First-principles data

Task: estimate the collision theory for hard spheres 5 Å across result for the gas-phase reaction Si(CH3)3(N(CH3)2) + Si(O)(OSiH3)3 → Si(CH3)3(N(CH2)(CH3)) + Si(OH)(OSiH3)3 (second reactant: a molecular model of a non-bridging oxygen, which is an Si-O radical; surface modeled: silica) (remark: not checked against measurements; no saddle was found, and the real rate may be far lower).
Answer: upper limit to log₁₀ k at 100 °C (high-pressure limit, k in cm³ molecule⁻¹ s⁻¹) -9.6, upper limit to log₁₀ k at 200 °C (high-pressure limit, k in cm³ molecule⁻¹ s⁻¹) -9.5, upper limit to log₁₀ k at 300 °C (high-pressure limit, k in cm³ molecule⁻¹ s⁻¹) -9.5 and upper limit to log₁₀ k at 400 °C (high-pressure limit, k in cm³ molecule⁻¹ s⁻¹) -9.5

Q: What does r2SCAN + SOC + Boltzmann transport with a constant mean free path give for TiZrTe₄ in P2/m (crystal structure from r²SCAN, cell edges b, c, a in order of increasing length) (remark: the same calculation in r2SCAN missed its lab check; without dispersion, so weakly bound layers or chains may lie too far apart; so anisotropic that a polycrystal's value can lie far from the mean)?
A: The directionally averaged low-field Hall coefficient R0 at T = 295 K is -18.4 ×10⁻¹⁰ m³/C.

Q: What does scalar-relativistic LDA give for a neutral Be atom interacting with a neutral In atom in vacuum (lowest electronic state found, relative to the separated-atom limit) (remark: not checked against measurements)?
A: The interaction potential at an internuclear distance of 0.125 Å is 8969.8 eV, the interaction potential at an internuclear distance of 0.15 Å is 6527.3 eV, the interaction potential at an internuclear distance of 0.2 Å is 3873.7 eV, the interaction potential at an internuclear distance of 0.25 Å is 2469.8 eV, the interaction potential at an internuclear distance of 0.3 Å is 1630.6 eV and the interaction potential at an internuclear distance of 0.35 Å is 1114.9 eV.

Q: What does r2SCAN+rVV10 give for the ligand transfer O* + Hacac → O-H* + acac*, which hands acac to a top Hf atom (originally bonded to 6 O) on m-HfO₂(1̄11), clean surface (in-plane supercell area: 1.31 nm2) (remark: not checked against measurements; no saddle was found; the barrier from the intact adsorbed state is unknown)?
A: The energy barrier from the start of the reaction path is 0.00 eV.

Task: estimate the r2SCAN + T-matrix and Boltzmann transport result for interstitial F in C in Fd-3m (charge +1, no free-carrier scattering, 1e20 defects/cm³) (remark: this method missed its lab check on dopants that give free carriers; rough, as an atom is too loosely held to be harmonic).
Answer: lattice thermal conductivity suppression (1 − κL/κL,0) at room temperature 62 % and thermal resistivity increment ΔW (300 K) 0.70 m K/kW

Q: What does transition-state theory on optB88-vdW//r2SCAN+rVV10 give for HfCl4 adsorbed on a full inhibitor layer of butanoic acid (bound by nPrCOOH → C4H7O* + O* + ½ H2; 4.0 per nm²) on bare W(110) (1.48 nm² cell) (remark: not checked against measurements; with estimated vibrations)?
A: The Ea(molecular desorption, 250 °C) in the Arrhenius rate law is 1.03 eV, the log10 of the molecular desorption rate constant in s⁻¹ at 150 °C is 5.5, the log10 of the molecular desorption rate constant in s⁻¹ at 250 °C is 7.8 and the log10 of the molecular desorption rate constant in s⁻¹ at 350 °C is 9.4.

Q: What does PBEsol give for Li-Nb co-doped wurtzite GaN with 8.33% Li and 8.33% Nb on the cation sites (zero external stress, random alloy modelled by one Ga₄₀Li₄Nb₄N₄₈ SQS) (remark: not checked against measurements)?
A: The unit-cell edge length a is 3.222 Å and the c lattice parameter is 5.176 Å.

Q: What does ωB97M-V//ωB97X-D3(BJ) give for the reaction AuBr₃(g) + e⁻ → AuBr₂⁻(g) + Br(g) (remark: not checked against measurements)?
A: The minimum energy thermochemically required for the reaction at 0 K is -3.59 eV.

Task: estimate the rev-vdW-DF2 result for the reaction Al(CH3)3Br* + ScBr2* → Al(CH3)2Br* + Sc(CH3)Br2* on Al/Sc-terminated Al3Sc(111) (remark: this method puts whole depositions too far uphill; an adsorbate has partly split).
Answer: reaction energy E_rxn, non-interacting separate adsorbates -0.63 eV

Task: estimate the transition-state theory with Eckart tunneling on PBE0-D3(BJ)//ωB97X-D3(BJ) result for the abstraction reaction InF₃ + H → InF₂ + HF in the gas phase (remark: overstated, as the saddle lies below the reactants).
Answer: log₁₀ of the second-order rate constant (cm³ molecule⁻¹ s⁻¹) in the infinite-pressure limit at 100 °C -9.7, log₁₀ of the second-order rate constant (cm³ molecule⁻¹ s⁻¹) in the infinite-pressure limit at 200 °C -9.8, log₁₀ of the second-order rate constant (cm³ molecule⁻¹ s⁻¹) in the infinite-pressure limit at 300 °C -9.9 and log₁₀ of the second-order rate constant (cm³ molecule⁻¹ s⁻¹) in the infinite-pressure limit at 400 °C -9.9

Q: What does PBEsol give for rutile TiO2 with 2 Al for Ti and 2 Sb for Ti in 8 formula units (lowest arrangement found, stress-free, space group Cmmm, the ideal rutile cell's axes a ≤ b) (remark: not checked against measurements)?
A: The unit-cell edge length a is 4.585 Å, the b-axis lattice constant is 4.585 Å, the unit cell parameter c is 2.959 Å, the V/f.u. is 31.10 Å^3 and the maximum lattice angle deviation from 90° is 0.1 deg.

Q: What does RPBE give for copper solute at the Σ7 CSL symmetric tilt boundary (321)[1̄11] in fcc aluminum (solute concentration at the boundary of 1 atom/1.19 nm²) (remark: only its sign in r2SCAN was checked against measurements)?
A: The change in Griffith work of interfacial separation per solute atom (Rice-Wang, negative if embrittling), solute at the energetically preferred site on either fracture surface is 0.19 eV.

Q: What does ωB97M-V with measured sublimation enthalpies give for the reaction Ir(EtCp)(CO)2(g) + 1/2 H2O2(g) → Ir(s) + cyclo[C(CHCH3)CHCHCHCH](g) + 2 CO(g) + H2O(g) (remark: this method missed its lab check)?
A: The reaction enthalpy at 298 K is 0.11 eV.

Q: What does optB88-vdW//r2SCAN+rVV10 give for the reaction SiMe3(NMe2) → C5H14NSi* + H* (by C-H scission; SiMe3(NMe2) = (dimethylamino)trimethylsilane) on Ru (0001), bare (1.01 nm² periodic slab model) (remark: not checked against measurements)?
A: The E(adsorbed products) − E(separated reactants), with the surface annealed is -1.68 eV.

Q: What does rev-vdW-DF2 with HSE06 band edges give for yttrium replacing lead (YPb) in lead(II) zirconate in Pbam (4h site, 8 O neighbours, average bond length 2.73 Å, reservoirs at the elemental standard states) (remark: not checked against measurements)?
A: The formation energy ΔEf with the Fermi level at the center of the bandgap is -5.42 eV and the preferred defect charge q with the electron chemical potential at mid-gap is 1 e.

Q: What does r2SCAN+rVV10 give for In+Ta co-substituted ZrO₂ with the tetragonal P42/nmc structure (cation-site fractions: 3.12% In, 3.12% Ta) (zero external stress, random alloy modelled by one Zr₃₀InTaO₆₄ SQS)?
A: The ECN of O is 3.3 and the average bond length of O is 2.146 Å.

Q: What does PBEsol + Boltzmann transport with a constant mean free path give for tetragonal lanthanum carbide (r2SCAN lattice parameters and atomic positions) (remark: the same calculation in r2SCAN missed its lab check)?
A: The 1/(e·abs(mean RH)) at 295 K is 2.26 ×10²² cm⁻³ and the 295 K Hall mobility per nm of MFP is 2.21 cm² V⁻¹ s⁻¹.

Q: What does r2SCAN-D4/SMD//B3LYP-D4 give for the aqueous cleavage of the Ga-As bond of Ga(OH)2(H2O)-AsH2 (a cluster model of GaAs) by acid hydrolysis with H3O⁺ (3 further explicit waters, etchant at 1 mol/L, hydrolysis) (remark: this method missed its lab check; the change with temperature is unreliable; the metal has fewer neighbors than in many solids, so may react far more easily than its film; the metal may hold too few waters; ωB97M-V's barriers on metals are below measured ones)?
A: The log10 of the Eyring rate constant per bond (s⁻¹) at 80 °C and 1 M etchant is 3.9 and the log10 of the Eyring rate constant per bond (s⁻¹) at 160 °C and 1 M etchant is 4.0.

Task: estimate the r2SCAN+rVV10 result for TaF₅ adsorbed on the amorphous Al₂O₃ surface carrying 7.2 OH per square nanometre (molecularly adsorbed at 0.90 per nm²) (remark: one small patch, and a learned potential made the glass; the surface is metastable, as it has a lower form; a bond of the surface opens).
Answer: net Bader charge of the adsorbate -0.30 e and ΔE_vac on adsorption 1.12 eV

Task: estimate the r2SCAN-D4//ωB97X-D3(BJ) result for the gas-phase dissociative electron attachment e⁻ + RuOF2 → RuF2 + O⁻ (remark: not checked against measurements).
Answer: minimum energy thermochemically required for the reaction at 0 K 2.97 eV

Q: What does r2SCAN+rVV10 with HSE06 band edges give for a chromium interstitial (Crᵢ) in α-germanium(II) selenide (optimal growth conditions for doping, Cr at -1.56 eV on a chemical-potential scale where the pure element is 0) (remark: a lower state may be missing; not checked against measurements)?
A: The formation energy in the +3 charge state with the Fermi level at the valence band maximum is 1.50 eV, the formation energy in the +2 charge state with the Fermi level at the valence band maximum is 1.44 eV, the formation energy in the +1 charge state with the Fermi level at the valence band maximum is 1.98 eV, the formation energy in the 0 charge state with the Fermi level at the valence band maximum is 2.96 eV and the formation energy ΔEf with the Fermi level at the center of the bandgap is 2.65 eV.

Q: What does ωB97M-V//r2SCAN+rVV10 give for SiCl₄ on Cl-functionalized α-cristobalite SiO₂(101) (4.9 Cl per nm²) (molecularly adsorbed at 0.61 per nm²) (remark: not checked against measurements)?
A: The energy of adsorption, negative when adsorption is favorable is -0.39 eV.

Task: estimate the RPBE + a wind-force scattering model result for the migration of a lattice Si atom into a neighboring V_Si site in titanium disilicide in Cmcm (Si(4c) → Si(4c) jump between equivalent sites, d = 2.51 Å, fractional displacement (0.5, 0, 0.5), site with nearest neighbor Si at 2.51 Å) (remark: the same calculation in r2SCAN missed its lab check; the scattering model may not suit this case; its sign is often wrong in transition metals).
Answer: electron-wind parameter K = ρZ_wind for I ∥ jump vector, counted negative when the wind drives the atom along the electron flow -139 μΩ·cm

Q: What does r2SCAN + Kubo-Greenwood on PBEsol geometries give for hydrogen atoms inserted at random interstitial positions in copper in Fm3̄m (12.0 defects per 100 lattice sites, static lattice, directionally averaged) (remark: not checked against measurements)?
A: The residual (zero-temperature) resistivity is 14.8 μΩ·cm and the residual resistivity per unit defect concentration is 1.2 μΩ cm per % of sites.

Task: estimate the HISS result for fluorine substituting for oxygen in amorphous indium gallium zinc oxide (In:Ga:Zn = 1:3:6) (O site with Ga–O = 1.83 Å and Zn–O = 1.94, 1.94, 2.40 Å before defect formation) (remark: a learned potential made the glass; not checked against measurements; one site in one model).
Answer: reaction energy ΔE for V_O (charge 0) + ½F₂ → filled site (charge +1) with EF at the conduction band minimum (negative if favourable) -3.97 eV and reaction energy ΔE for V_O (charge +2) + ½F₂ → filled site (charge +1) with EF at the conduction band minimum (negative if favourable) -5.11 eV

Task: estimate the r2SCAN+rVV10 result for single Pt atom on S-deficient freestanding monolayer 1T-SnS₂, with a closest pair of S atoms removed from the top and bottom surfaces (remark: not checked against measurements).
Answer: Eb for penetration through the sheet, from the landing site 1.88 eV

Task: estimate the ωB97M-V//ωB97X-D3(BJ) result for the gas-phase reaction MoOF4 + SiCl(OSiH3)3 → Mo(OSi(OSiH3)3)ClF4 (second reactant: a molecular model of a chloride; surface modeled: silica).
Answer: κ_Eck at 100 °C for the highest-lying TS 1, κ_Eck at 200 °C for the highest-lying TS 1, κ_Eck at 300 °C for the highest-lying TS 1 and κ_Eck at 400 °C for the highest-lying TS 1

Q: What does rev-vdW-DF2//PBE0-D3(BJ) give for the gas-phase reaction cyclo[CH(CH3)CH2CH2CH2CH2] → cyclo[C(CH3)CH2CH2CH2CH2] + H (remark: not checked against measurements)?
A: The enthalpy change for the reaction at 298 K is 383.3 kJ/mol.

Q: What does B2GP-PLYP-D3(BJ)//ωB97X-D3(BJ) give for gaseous Rh(hfac)(C2H4) (name: (ethylene)(hexafluoroacetylacetonato)rhodium) (remark: not checked against measurements)?
A: The first vertical ionization energy is 8.24 eV, the adiabatic ionization potential is 8.07 eV, the EA_ad is 1.99 eV and the anion vertical electron detachment energy (VEDE) is 2.52 eV.

Q: What does rev-vdW-DF2//r2SCAN+rVV10 give for acetylacetone (enol) adsorbed on bare rutile TiO2(110) (molecularly adsorbed at 0.87 per nm²) (remark: depends on the slab's thickness; at best metastable, as a reacted form is lower in r2SCAN+rVV10)?
A: The energy of adsorption, negative when adsorption is favorable is -1.39 eV.

Task: estimate the PBEsol ΔSCF on r2SCAN+rVV10 geometries result for an S atom (bonded to O and Cl, and to Al of the surface) of intact adsorbed SOCl2 on bare RuAl(110) (coverage 1.00 per nm²) (remark: not checked against measurements; partly dissociated, with a bond stretched by over 18%; at best metastable, as a reacted form is lower).
Answer: vacuum-referenced S 2p3/2 BE shift (WF of the adsorbate-free surface added) from S coordinated to O and 2 Cl in SOCl₂ vapor -6.36 eV

Task: estimate the r2SCAN on r2SCAN+rVV10 geometries result for a C atom (bonded to 3 F and C; one of 2 alike) of intact adsorbed hexafluoroacetylacetone (enol) on adsorbate-free (100) surface of Si₀.₅Ge₀.₅ with p(2×2)-ordered tilted dimers (surface concentration Γ = 0.82 nm⁻²) (remark: one random arrangement of the alloy; less sure, as electrons probably drifted into a level that the hole pulls down).
Answer: final-state Bader charge of C, including the core-hole charge 0.85 e and adsorbate's uptake of Bader electrons in response to core ionisation (overstates the charge transfer) 0.25